Simulation summary

Crystal & System & Theory & Remark & ⟨E$_{onset}$⟩ of the O K edge (mean of 16 sites, σ$_{abs}$ = 0.25 Mb, broadening 1 eV, aligned to exp. ZnO peak) [eV] & O K-edge onset (σ = 0.25 Mb, 1 eV broadening, calibrated to expt. ZnO peak, min. of 16 sites) [eV] & Onset energy E$_{onset}$ of the O K absorption edge at 0.25 Mb (largest of 16 site values, 1 eV broadening, calibrated against the measured ZnO peak) [eV] & 1σ dispersion in the onset position of the oxygen K absorption edge over 16 sites [eV] & E$_{centroid}$ (O K-edge XAS, 528–548 eV, 1 eV broadening, calibrated to expt. ZnO peak, avg. of 16 sites) [eV] & Spectral centre of mass of the O K-edge absorption (528 to 548 eV, 1 eV smearing, calibrated using the measured peak of ZnO, minimum among 16 sites) [eV] \\
\hline
amorphous InGaZnO$_{4}$ generated with a cooling rate of 3 K/ps & O atom (of those within 4 Å) whose 1s level changes most at an O vacancy (charge +2) & r2SCAN with half a core hole & such values missed their lab check; a learned potential made the glass; some sites aren't minima in HSE06; some sites include a lasting rearrangement of the glass & 531.78 & 530.76 & 532.55 & 0.55 & 538.69 & 537.91 \\